When an isolated sheet of Si₇C is calculated with GFN1-xTB (tight binding) (remark: doubtful: the cell and its end members may not have kept one structure), the mixing enthalpy ΔH_mix referenced to the corresponding pure C and Si sheets is 124.2 meV per atom.